Within DFT-PBEsol, CdCo$_{2}$CuFe$_{2}$GaNi (Pmm2) (1/1 SL) is found to have a computed bandgap of 0.00 eV.
Within SevenNet-l3i5+D3(BJ) (machine-learned potential), cadmium silicon diphosphide chalcopyrite is found to have a volume per atom of 20.9 Å³/atom.
ordered Mo$_{0.5}$W$_{0.5}$ (P4/nmm) (2/2 SL) was studied in PET-OMAD-S (machine-learned potential), where its K$_{0}$ equals 278 GPa.
Within vdW-DF3-opt2, S$_{2}$Se$_{2}$SrY$_{2}$ (P2/m) (3/3 SL) is found to have a computed bandgap of 1.32 eV.
CdGa$_{2}$Ti (P4/mmm) was studied in rev-vdW-DF2, where its heat of formation equals -0.23 eV atom⁻¹.
Within DFT (r2SCAN), AgCsCuRbTe$_{2}$ (P-6m2) (2/2 SL) is found to have a m$_{h}$* (harmonic average over directions) of 0.198 m_e.
Pt$_{2}$S$_{2}$Se$_{6}$SnZr (Pm) (2/2 SL) was studied in r2SCAN+D3(BJ), where its m$_{h}$* (harmonic average over directions) equals 0.566 m_e.
Within DFT (r2SCAN), AlInSn$_{3}$Sr$_{2}$ (C2/m) (2/2 SL) is found to have a mean interatomic distance between indium and its 9 nearest neighbouring atoms of 3.269 Å and a mean interatomic distance between aluminum and its 9 nearest neighbouring atoms of 3.227 Å.
Sc3BiSeS (Pmmn) (2 + 2 superlattice) was studied in SevenNet-l3i5 (machine-learned potential), where its heat of formation equals -1.35 eV atom⁻¹.
Within DFT (r2SCAN), Ba4Sb2Sn2AsP (P-1) (2 + 2 superlattice) is found to have a heat of formation of -0.99 eV atom⁻¹.
Within DFT (r2SCAN), Rb2HfF4Br2 (C2/m) is found to have a density ρ of 4.408 g/cm3, a mean NN distance of 2.327 Å, a lattice parameter along the a axis of 13.23 Å, a cell parameter along the b axis of 6.337 Å, a lattice constant c of 5.265 Å and a β angle of the conventional unit cell of 93.04 °.
Within DFT-PBEsol, GeNiTi (Pnma) is found to have a computed bandgap of 0.00 eV.